(0001) face of wurtzite-structure ZnO after hydroxylation, carrying 5.6 OH bridges per nm², surface Zn atom (bonded to 4 O; 1.3 Å below the adsorbate-free surface's top heavy atom; one of 2 alike) beside intact adsorbed SiH2Cl2, surface coverage 0.92 nm⁻² by r²SCAN ΔSCF on r²SCAN+rVV10 geometries (remark: its lab check passed, but had no case like this; the slab has an unscreened polarization field; the slab's own field lowers the top's lines by roughly 0.2 eV against the substrate's; at best metastable, as a reacted form is lower; a bond of the surface opens) => Zn 2p3/2 BE shift from the substrate signal 0.37 eV, initial-state component of the Zn 2p3/2 binding energy shift with respect to the substrate line 0.16 eV
clean amorphous Al2O3 surface, Zn atom (bonded to 2 C, and to O and Al of the surface) of intact adsorbed ZnEt2, surface coverage 0.90 nm⁻² by r²SCAN ΔSCF on r²SCAN+rVV10 geometries (remark: not checked against measurements; one small patch, and a learned potential made the glass; at best metastable, as a reacted form is lower; a bond of the surface opens) => chemical shift of the Zn 2p3/2 binding energy relative to Zn bonded to 2 C in gaseous ZnEt2 -0.92 eV, initial-state part of the Zn 2p3/2 shift (relative to Zn bonded to 2 C in gaseous ZnEt2) -0.18 eV, final-state (screening) part of the Zn 2p3/2 shift (relative to Zn bonded to 2 C in gaseous ZnEt2) -0.74 eV
bare zinc-blende ZnS(110), surface Zn atom (bonded to 3 S, and to N of the adsorbate; level with the adsorbate-free surface's top heavy atom) beside intact adsorbed SiMe3(NMe2), surface coverage 0.82 nm⁻² by HSE06 ΔSCF on r²SCAN+rVV10 geometries (remark: its lab check passed, but had no case like this) => Zn 2p3/2 BE shift from the substrate signal -0.23 eV
Ru(0001)-(2×2) with 0.25 ML of O in hcp sites, Zn atom (in C2H5Zn; bonded to C, and to 3 Ru of the surface) of reacted ZnEt2 (split into C2H5Zn (on Ru) and C2H5 (on Ru)), surface coverage 0.57 nm⁻² by RPBE ΔSCF on r²SCAN+rVV10 geometries (remark: not checked against measurements; other products may be lower) => work-function-corrected Zn 2p3/2 core-level shift relative to Zn bonded to 2 C in gaseous ZnEt2 (adsorbate-free surface Φ added) -2.11 eV